Calculated properties

low-density a-InGaZnO$_4$ (ρ = 5.53 g/cm³), Ga atom (with a share of the trapped electrons; neighbours O at 1.87, 1.91 and 1.92 Å; nearest metal Zn at 2.49 Å; 1.89 Å from the defect) at an O vacancy holding one H (charge -1; as H on metal; the missing O was bonded to 1 Ga and 2 Zn; nearest metals Zn at 1.2 Å, Zn at 1.8 Å, Ga at 1.9 Å, Zn at 3.3 Å and Ga at 3.8 Å)
functional: r²SCAN ΔSCF
remark: not checked against measurements; a learned potential made the glass; it may ionize in a larger cell; metals trap two of the electrons, and in HSE06 such forms are almost never as stable as charge +1; without the cell's charged background, about 0.2 eV higher per unit of positive charge
Ga 2p binding energy relative to the average for gallium in the defect-free film: -1.20 eV

WSe2, recoiling Se atom, 2H polytype, bonded to 3 W, 150-atom cell at 0 K, at r2SCAN+rVV10's lattice, kicked about 3° off [10-10], 65° from pointing at a bonded neighbour, on a line that passes 1.5 Å from the W atom 3.9 Å ahead, one trajectory after a recoil of 51.4 eV
functional: r²SCAN molecular dynamics
excess potential energy over the defect-free crystal at t = 62.08 fs: 22.94 eV
excess potential energy over the defect-free crystal at t = 94.17 fs: 35.46 eV
excess potential energy over the defect-free crystal at t = 140.08 fs: 40.49 eV
excess potential energy over the defect-free crystal at t = 208.18 fs: 32.61 eV
excess potential energy over the defect-free crystal at t = 308.52 fs: 35.29 eV
excess potential energy over the defect-free crystal at t = 464.94 fs: 28.06 eV

aqueous cleavage of the Si-N bond of SiCl(OH)2-NHSiH3 (a cluster model of nitride with leftover Cl) by OH⁻ with N(CH3)4⁺, 3 further explicit waters, etchant at 1 mol/L, its parts already together, associative path
functional: r²SCAN-D4/SMD//B3LYP-D4
remark: this method missed its lab check; the change with temperature is unreliable; ωB97M-V's Si-N barriers are far below those from measured etch rates
log10 of the pseudo-first-order Eyring rate constant per bond in s⁻¹ at 80 °C and 1 mol/L preassociated etchant: 3.1

bare m-ZrO$_2$(001) in a rearranged geometry after 1:2 exchange of oxygen for fluorine at 11.2 O sites/nm², removal of one surface atom as ZrF4(g), 1.07 nm² cell
functional: HSE06//r²SCAN+rVV10
remark: not checked against measurements; a rebuilt layer, which a real surface needn't reach; an upper bound
energy of removal at the most favourable site found, using surface ligands where any are needed: 4.64 eV

amorphous multicomponent oxide with In, Ga and Zn cations in a mole ratio of 1:4:1, Zn atom (bonded to 5 O at 1.95 to 2.42 Å), defect-free, quenched sample 6
functional: r2SCAN
remark: such values missed their lab check; a learned potential made the glass
⁶⁷Zn quadrupolar coupling constant C_Q: 20.2 MHz
EFG asymmetry parameter η: 0.87

reaction ScCp2Cl* + H* → ScCp2* + HCl* on Al/Sc-terminated Al3Sc(111) precovered with 10.3 H per nm², 2.03 nm² cell
functional: harmonic transition-state theory on optB88-vdW//rev-vdW-DF2
remark: the same calculation in rev-vdW-DF2 missed its lab check on clean surfaces' barriers; the saddle has no imaginary mode on a rigid slab; may be too fast, as any rise to the separated fragments isn't counted
common logarithm of the rate constant of the forward reaction in s⁻¹ per site, at 200 °C and unit coverages: -6.4
common logarithm of the rate constant of the forward reaction in s⁻¹ per site, at 300 °C and unit coverages: -3.0
common logarithm of the rate constant of the forward reaction in s⁻¹ per site, at 400 °C and unit coverages: -0.7

hexagonal La$_2$O$_3$, Al-O pair ($\mathrm{Al_{La}}$–$\mathrm{O_{i}}$), charge +1, spin 1/2, about C1 symmetry, nucleus: Al with 4 O at 1.80 to 1.84 Å, part of the defect, 2.33 Å from the atom with the most spin
functional: PBEsol on HSE06 geometries
e²qQ/h of ²⁷Al: 8.14 MHz
atomic spin population (Voronoi partitioning): -0.004 electrons

cleavage of the In–O bond by aqueous Cl⁻ in the In(OH)$_2$(H$_2$O)-OIn(OH)$_2$(H$_2$O) cluster model of In$_2$O$_3$, 3 further explicit waters, etchant at 1 mol/L, a path on which the metal first binds the new group
functional: r²SCAN-D4/SMD//B3LYP-D4
remark: this method missed its lab check; the change with temperature is unreliable; the metal has fewer neighbors than in many solids, so may react far more easily than its film; the metal may hold too few waters; ωB97M-V's barriers on metals are below measured ones; forms with a further bridge, which can be much lower, were left out
log10(k$_{Eyring}$/s⁻¹) per bond at 80 °C with 1 mol/L etchant: 7.1

the reaction TaF5* → TaF4* + F* on Si-terminated TaSi2(10-12) precovered with 13.8 H per nm², 1.53 nm² cell
functional: rev-vdW-DF2
remark: the layer rearranges into a higher form than its reference, and a lower one may exist
d$_{TS}$(Ta-F), breaking bond: 2.96 angstrom
ν‡ (magnitude of the imaginary frequency, fixed slab): 28 cm-1
q$_{Bader}$(ads) at the TS: -0.80 e
zero-point energy contribution to the forward activation barrier: -0.01 eV

wz-AlN:Mg,Sn with 16.7% Mg and 16.7% Sn as percentages of all cation sites, stress-free, one quasi-random Al32Mg8Sn8N48 cell, uniform polarization reversal through the layered hexagonal structure
functional: r2SCAN
remark: not checked against measurements
switching barrier E$_b$: 231.2 meV per formula unit
reaction energy of polarization switching, E$_{final}$ − E$_{initial}$, without dopant rearrangement: -6.3 meV per formula unit
spontaneous polarisation along c, taken as half the switched charge: 126.3 μC/cm²

amorphous In-Ga oxide (In:Ga = 2:1), O atom (bonded to 3 In and 1 Ga; 3.59 Å from the defect) at an O vacancy (charge +2; the missing O was bonded to 4 In; nearest metals In at 2.2 Å, In at 2.3 Å, In at 2.3 Å, In at 2.5 Å and In at 3.6 Å)
functional: HSE06 on r²SCAN geometries
remark: such values missed their lab check; a learned potential made the glass
nuclear quadrupole coupling constant C_Q of ¹⁷O: 1.68 MHz

ordered Hf$_{0.5}$Zr$_{0.5}$O$_2$ in #7, N-Sc pair ($\mathrm{N_{O}}$–$\mathrm{Sc_{Hf}}$), polar orthorhombic phase, Hf and Zr in alternate (001) planes, charge 0, on the O site with 2 Hf at 2.04 to 2.13 Å and 1 Zr at 2.17 Å
functional: r2SCAN
remark: such values missed their lab check
O 1s E$_B$(defective) − E$_B$(pristine) in the initial-state picture for an atom 4.8 Å from the defect centre: 0.15 eV

the aqueous cleavage of the Si-C bond of SiF3-CH2Cl (a cluster model of a low-k film, as made or after a plasma) by F⁻, 3 further explicit waters, etchant at 1 mol/L, associative path
functional: PBE0-D3(BJ)/SMD//B3LYP-D4
remark: this method missed its lab check
maximum Gibbs energy rise from the reactants or any minimum to a later transition state at 25 °C: 111.5 kJ mol⁻¹
log10(k$_{Eyring}$/s⁻¹) per bond at 25 °C with 1 mol/L etchant: -6.7

amorphous oxide of Ga and Zn in the atomic ratio 1:5, O atom (bonded to 4 Zn; 2.57 Å from the defect) at an O vacancy holding two H (charge 0; as two H on metals; the missing O was bonded to 4 Zn; nearest metals Zn at 2.0 Å, Zn at 2.1 Å, Zn at 2.4 Å, Zn at 2.8 Å and Zn at 2.9 Å)
functional: r2SCAN
remark: not checked against measurements; a learned potential made the glass; includes a lasting rearrangement of the glass; with the core hole its sign may differ
initial-state O 1s core-level binding energy shift relative to the O average in the defect-free film: -0.18 eV
O 1s binding energy shift in the initial-state approximation, relative to the same atom without the defect: -0.21 eV

short-circuited IrO$_2$(100)/Pca2_1-Hf$_{0.5}$Zr$_{0.5}$O$_2$(001)/IrO$_2$(100) heterostructure with each electrode terminated by its O plane, 8 cation planes thick, ordered alloy, rutile IrO2 strained to fit the film, abrupt single-domain model, polarization counted from cubic fluorite, with 1/2 N added for each outermost cation at its top interface, at the top electrode
functional: spin-polarized r²SCAN+rVV10 on geometries relaxed without spin
remark: the same calculation in r2SCAN+rVV10 missed its lab check; an electrode reconstructed; includes any change in the interface's bonding
change in electron barrier height on polarisation reversal (pointing away from the electrode minus towards it): 0.25 eV

4H-CSi, Ga-Ti pair ($\mathrm{Ga_{Si}}$–$\mathrm{Ti_{Si}}$), 4H polytype, charge -1, on the Si site with 4 C at 1.89 to 1.90 Å and the Si site with 4 C at 1.88 to 1.89 Å
functional: r2SCAN
remark: such values missed their lab check
C 1s E$_B$(defective) − E$_B$(pristine) in the initial-state picture for an atom 1.2 Å from the defect centre: -1.01 eV
carbon 1s initial-state chemical shift in binding energy, referenced to the perfect lattice and averaged over the 2 atoms in the lower-valued of 2 distinct sets lying 2.5 Å from the centre of the defect: -0.83 eV
average initial-state C 1s core-level shift (CLS, binding-energy scale) from pristine bulk for 2 atoms in the shell 2.5 Å from the defect center, higher in value of the shell's 2 environments: -0.74 eV
Si 2p E$_B$(defective) − E$_B$(pristine) in the initial-state picture for an atom 2.7 Å from the defect centre: -0.50 eV
initial-state C 1s core-level binding-energy shift relative to the perfect crystal (single atom 3.4 Å from the defect center, lower value of the 2 inequivalent sites at that distance): -0.77 eV
C 1s BE(defective) − BE(pristine), initial state only, single atom, higher-valued of 2 kinds of site at 3.4 Å from the defect centre: -0.69 eV

β-Ga$_2$O$_3$ in #12, Sr on the Ga site ($\mathrm{Sr_{Ga}}$), charge +2, spin 3/2, on the Ga site with 6 O at a mean 2.00 Å, about Cs symmetry, nucleus: Ga with 4 O at 1.83 to 1.92 Å, 4.67 Å from the atom with the most spin, mean of 2 alike
functional: r²SCAN on HSE06 geometries
remark: a lower, rearranged state exists; a state with opposed spins is lower; the ground state is unsure
atomic spin population (Voronoi partitioning): -0.004 electrons

α-cristobalite SiO$_2$(101) slab bearing 4.9 single silanols (≡Si-OH) per square nanometer of surface, band of the antisymmetric C-H stretch of CH3 bonded to N (the higher in wavenumber of 2 such; 5 modes per cell) at the reacting site before the step O-Mo(NMe2)3* → O-MoH(NMe2)2* + MeN=CH2 (earlier: Mo(NMe2)4 binds at O-H and loses NMe2 as HNMe2), 1.6 nm² cell
functional: PBEsol
remark: not checked against measurements
absolute IR intensity A per cell (E-field perpendicular to the surface): 1.6 km/mol

H_Ni in FM Ni(100) (site depth 1.7 Å), H sits at the side of the vacancy, whose formation is included
functional: rev-vdW-DF2
remark: this method missed its lab check on pure metals
substitution energy of H for Ni, H from gaseous ½ H$_2$, Ni returned to ferromagnetic solid Ni: 0.76 eV
segregation energy E$_{seg}$ with respect to the same type of site at a depth of 5.2 Å (negative if this site is favoured): -0.59 eV

MoOCl$_3$(ads) → MoCl$_3$(ads) + O(ads) on Mo(110) at a H precoverage of 10.7 nm⁻², 1.12 nm² cell
functional: optB88-vdW//rev-vdW-DF2
remark: the same calculation in rev-vdW-DF2 missed its lab check on clean surfaces' barriers
transition-state energy relative to the gas-phase reactant: -3.90 eV
E$_{TS}$(covered) − E$_{TS}$(clean), both relative to the gas phase: 0.85 eV

bare (001) surface of the monoclinic polymorph of HfO$_2$, ordered monolayer of the carboxylic acid C7HF5O2 (R-COOH → RCOO* + H*, R = pentafluorophenyl, H* on a surface anion), 1.9 molecules per nm², 1 per cell
functional: r²SCAN+rVV10 on rev-vdW-DF2 geometries
remark: not checked against measurements; the surface may rebuild to a lower form; the reference surface relaxed to a lower form
energy change per molecule on reaction of the gas with the uncoated surface (negative if energy is released): -3.40 eV

MgO in #225, $\mathrm{Fe_{i}}$ migration, path: the lowest for long-range travel, charge 0
functional: PBEsol
remark: a rival form or path lies close; the supercell may bias an open shell's anisotropy; not checked against measurements
lowest eigenvalue of the saddle-point elastic dipole tensor relative to the orientation-averaged ground state (positive for lattice expansion): -2.8 eV
middle principal value of the elastic dipole difference between the transition state and the orientational average of the ground state, positive for expansion: -2.2 eV
maximum eigenvalue of the elastic dipole difference P$_{saddle}$ − ⟨P$_{gs}$⟩, with ⟨ ⟩ the average over orientations (positive = expansive): 0.8 eV

Ti(CH$_3$)Cl$_3$(ads) → Ti(CH$_2$)Cl$_3$(ads) + H(ads) on C54 TiSi$_2$(111) (Si termination, N(CH$_3$)$_2$ precoverage 3.7 nm⁻²), 1.36 nm² cell
functional: rev-vdW-DF2
remark: this method missed its lab check on clean surfaces' barriers; the barrier may be far too high, as the path may not begin at the reactant's lowest pose; it binds differently on the clean surface
E$_{TS}$(covered) − E$_{TS}$(clean), both relative to the gas phase: 0.92 eV

reaction Co(iPr-amd)2* → Co(iPr-amd)* + iPr-amd* on Si-terminated CoSi2(111) precovered with 6.1 Co per nm², 1.49 nm² cell, iPr-amd: N,N'-diisopropylacetamidinate
functional: harmonic transition-state theory on RPBE//rev-vdW-DF2
remark: DFT didn't follow the whole path; may be too fast, as any rise to the separated fragments isn't counted; may be bound too weakly, as this method favours another spin
log10 of the reaction probability per incident gas molecule at 300 °C: -12.7